missing O atom near the interface of amorphous SiO2 with amorphous InGaZnO4, atomistic model 2, depth in a-InGaZnO4 = 3.4 Å, relative to interface 2 by r²SCAN (remark: one site in one model; shallow levels aren't counted; includes a wider rearrangement of the stack; a lower structure may be missing) => most stable defect charge state with the Fermi energy at the amorphous InGaZnO4 valence-band edge 2 e, equilibrium charge state at EF = EC in a-InGaZnO4 0.00 e
the reaction N2* → 2 N* on Ir(111) precovered with 7.8 NH per nm², 1.03 nm² cell by harmonic transition-state theory on RPBE//rev-vdW-DF2 (remark: the layer rearranges into a higher form than its reference, and a lower one may exist; the reactant is unbound in this method, so this means little) => lg(k_fwd/s⁻¹) at 200 °C -28.1, lg(k_fwd/s⁻¹) at 300 °C -21.1, lg(k_fwd/s⁻¹) at 400 °C -16.1